zinc-blende gallium(III) arsenide, tin dopant on a gallium site (Sn_Ga) | r²SCAN with HSE06 band edges (remark: this method missed its lab check) | maximum stable charge state: 1 e | minimum stable charge state: 0.00 e
decomposition of adsorbed CHNH to adsorbed CH and adsorbed NH on Al/Ni-terminated NiAl(110) | RPBE//rev-vdW-DF2 | forward activation barrier from the adsorbed reactant: 0.93 eV
splitting of the silicon model compound Si(OH)2F-SiH3 at the Si-Si bond by HF in water, explicit solvation by 3 further H2O, 1 mol dm⁻³ etchant, associative mechanism as an alternative to the lowest route found | ωB97M-V/C-PCM//B3LYP-D4 (remark: this method missed its lab check) | Δ‡G at 25 °C (greatest increase from the reactants or any preceding local minimum): 100.5 kJ mol⁻¹
initial complex formed between MoF5 and HCl in the gas phase before protolytic cleavage to MoClF4 and HF, spin doublet | PBE0-D3(BJ)//ωB97X-D3(BJ) (remark: not checked against measurements) | relative enthalpy at 298 K (vs. separated reactants): -22.4 kJ mol⁻¹